compound & space group & system & functional & remark & result \\
\hline
cubic Cu₄AuU & F4̄3m & Zn_Cu center, 6.25% Zn doping & GGA-PBEsol & not the ground state & near-Fermi-level density of states (DOS, window half-width ≈ 0.4 eV) 1.362 states/eV per atom; spin polarization near E_F 73.94 %; total spin moment m_s of the cell 5.657 μB; maximum local spin moment 1.482 μB \\
LaRhGa & P4/nmm & - & r2SCAN+D3(BJ)-ATM & - & near-Fermi-level density of states (DOS, window half-width ≈ 0.4 eV) 0.670 states/eV per atom \\
Ba5Bi2P & P-1 & Sb substituting for Bi, 1 in 8 & GGA-PBEsol & - & near-Fermi-level density of states (DOS, window half-width ≈ 0.4 eV) 0.618 states/eV per atom \\
hexagonal NbSe₂ & P6₃/mmc & - & rev-vdW-DF2 & - & near-Fermi-level density of states (DOS, window half-width ≈ 0.4 eV) 0.631 states/eV per atom \\